DFT results

formula & symmetry & case & functional & remark & result \\
\hline
SiO$_{2}$ (amorphous, surface OH: 4.1 nm⁻²) & - & band of the O-H stretch of OH bonded to Si (2 modes per cell), 1.5 nm² cell & HSE06-D3(BJ) & not checked against measurements; one small patch, and a learned potential made the glass & per-cell infrared absorption intensity for light polarized normal to the surface 74 km/mol \\
underdense amorphous InGaZnO$_{4}$ of density 5.24 g/cm³ & - & O atom (bonded to 2 In, 1 Ga and 1 Zn; 2.79 Å from the defect) at interstitial H (charge -1; as H on metal; nearest metals In at 1.8 Å, Zn at 2.0 Å, Zn at 2.4 Å, Zn at 2.5 Å and In at 3.2 Å) & HSE06 on r2SCAN geometries & such values missed their lab check; a learned potential made the glass; usually not the lowest form at this charge & ¹⁷O quadrupole coupling C_Q (eQV_zz/h) 4.55 MHz \\
the gas-phase dissociative ionization e⁻ + PbMe4 → PbMe3 + CH3⁺ + 2 e⁻ & - & - & PBE0-D3(BJ)//ωB97X-D3(BJ) & not checked against measurements & E$_{th}$ (thermochemical, 0 K) 12.36 eV \\
SiFI_ad → SiI_ad + F_ad on δ-Ni$_{2}$Si (100) (Ni-terminated, axes b < a < c) & - & - & optB88-vdW//rev-vdW-DF2 & the same calculation in rev-vdW-DF2 missed its lab check; an adsorbate has partly split & activation energy (E$_{a}$) relative to the adsorbed reactant state 1.26 eV \\
interface model of orthorhombic Hf$_{0.5}$Zr$_{0.5}$O$_{2}$(100) on a-SiO$_{2}$ & - & O atom (bonded to 1 Si at 1.62 Å and 1 Zr at 2.06 Å with an angle of 120°; 2.5 Å from the defect's centre; 0.5 Å into the amorphous SiO2 from the interface) at an O vacancy (charge 0; 1.8 Å into the orthorhombic Hf0.5Zr0.5O2 from the interface) in a stack & DFT-HSE06 & one small model of the interface; the alloy is an ordered stand-in & IAO-derived net atomic charge q(O) in the ground state -0.87 e \\
CH2OH adsorbed on N/Ti-terminated TiN(100) & - & - & r2SCAN+rVV10//rev-vdW-DF2 & the same calculation in rev-vdW-DF2 missed its lab check & formation energy referenced to gas-phase CH$_{4}$, H$_{2}$O and H$_{2}$ 1.13 eV \\
hafnium zirconate & Pc, No. 7 & substitutional Mg impurity at the Hf site, polar orthorhombic phase, Hf and Zr in alternate (001) planes, charge -2, atom: Hf with 7 O at 2.05 to 2.28 Å, 3.6 Å from the defect & HSE06 ΔSCF on r2SCAN geometries & such values missed their lab check, which had only other elements; the frozen core may make Hf's shifts 10 to 20% too large & Hf 4f core-level shift relative to the perfect crystal -0.44 eV \\
gas-phase reaction POCl3 + H2O → POCl2(OH) + HCl & - & - & ωB97M-V//PBE0-D3(BJ) & not checked against measurements & heat of reaction at 298 K (ΔH, negative if exothermic) -44.3 kJ/mol; reaction Gibbs free energy at 298 K and 1 bar -46 kJ/mol; reaction Gibbs free energy at 500 K and 1 bar -48 kJ/mol; reaction Gibbs free energy at 700 K and 1 bar -49 kJ/mol \\
reaction cyclo[C(CH2CH3)CH2CHCHCHCH]* → PhEt* + H* on Mo(321) & - & PhEt: ethylbenzene & harmonic transition-state theory on rev-vdW-DF2 & this method missed its lab check on barriers & decadic logarithm of the forward rate coefficient in s⁻¹ at 200 °C 11.5; decadic logarithm of the forward rate coefficient in s⁻¹ at 300 °C 11.9; decadic logarithm of the forward rate coefficient in s⁻¹ at 400 °C 12.2; log10 of the reverse rate constant in s⁻¹ at 300 °C, per site at unit coverages 3.9 \\
amorphous In-Ga-Zn oxide (In:Ga:Zn = 3:1:2) & - & O atom (of a hydroxyl; neighbours Ga at 1.84 Å (which has 4 O), In at 2.21 Å (6 O); H at 0.966 Å; 0.97 Å from the defect) at interstitial H (charge -1; as a hydroxyl; nearest metals Ga at 2.3 Å, In at 2.7 Å, In at 2.7 Å, Zn at 3.1 Å and In at 3.2 Å) & DFT-r2SCAN & such values missed their lab check; a learned potential made the glass; metals trap two of the electrons, and in HSE06 such forms are almost never as stable as charge +1; includes a lasting rearrangement of the glass; the sign means little, as η is near 1 & ¹⁷O quadrupole coupling C_Q (eQV_zz/h) 6.65 MHz; electric-field-gradient (EFG) asymmetry η 0.85 \\
YAG (yttrium aluminum garnet) & - & substitutional P impurity at the O site & DD-RSH-CAM & a further charge may be stable; this method missed its lab check & q$_{max}$ (stable charge states) 5 e; lowest stable net charge -1 e \\
MoSe$_{2}$ (2H polytype, P63/mmc) containing 6.7×10²⁰ P atoms per cm³ on 2.08% of its Se lattice sites & - & bulk layered crystal, periodic array of neutral dopants, at the undoped r2SCAN+rVV10 lattice, no spin-orbit coupling & r2SCAN on r2SCAN+rVV10 geometries & the same calculation in HSE06 missed its lab check & hole optical effective mass along c from the rigid bands of the pristine host at equal carrier density 1.31 m0; hole optical effective mass perpendicular to c from the rigid bands of the pristine host at equal carrier density 0.895 m0 \\